Simulation summary

Compound  Case  Functional  Remark  Lowest segregation energy E_seg,min with respect to the most stable solute site in bulk Cu (negative if bound) [eV]
grain-boundary Ag in fcc Cu (Σ13 symmetric tilt, plane (510), axis [001])  1.02 solute atoms per nm²  PBEsol  the same calculation in r2SCAN missed its lab check  -0.86